MS0 run on NbWTa2Te8 [Pmm2], on the lattice of NbWRe2Te8 finished: DOS within ~0.4 eV of E_F = 0.639 states/eV per atom
DFT (LDA) run on MoPt4Se10 (molybdenum platinum selenide) [C2/m, #12] finished: DOS within ~0.4 eV of E_F = 0.404 states/eV per atom, spin polarization P close to the Fermi level = 11.05 %, maximum spin magnetic moment on a single atom = 1.019 μB
DFT-HSE06 run on ZrPt5Co2 [I4/mmm], spins alternating (100) planes finished: DOS within ~0.4 eV of E_F = 0.274 states/eV per atom, maximum spin magnetic moment on a single atom = 2.525 μB, relative energy (reference: run with ferromagnetic initial moments) = -3.49 meV per Co atom
DFT-r2SCAN run on LuScCu2Si2 [P-6m2] finished: DOS within ~0.4 eV of E_F = 0.356 states/eV per atom